| formula | space group | system | theory | remark | result |
|---|---|---|---|---|---|
| 4H-SiC | - | Mn-for-Si substitution, 4H polytype, charge 0, spin 3/2, on the hexagonal site of Si, about C3v symmetry, nucleus: C with 3 Si at 1.87 to 1.89 Å and 1 Mn at 1.97 Å, 1.97 Å from the atom with the most spin, mean of 3 alike | r2SCAN on HSE06 geometries | may be spin-contaminated | net spin within the atom's Voronoi cell -0.096 electrons |
| Si | - | interstitial Au, charge 0, spin 1/2, about Td symmetry, nucleus: Si with 4 Si at 2.35 to 2.36 Å, 9.74 Å from the atom with the most spin, mean of 12 alike | DD-PBE0 on HSE06 geometries | this charge is never the stable one; probably depends on the cell's size | net spin within the atom's Voronoi cell 0.005 electrons |
| monoclinic HfO₂ | P2₁/c | B-for-Hf substitution, charge 0, spin 1/2, about C1 symmetry, nucleus: Hf with 7 O at 2.03 to 2.23 Å, 2.23 Å from the atom with the most spin | HSE06 | - | net spin within the atom's Voronoi cell -0.006 electrons; p contribution to the site's PAW-sphere spin magnetisation -0.001 electrons; atomic d spin population ρd (PAW sphere) -0.005 electrons |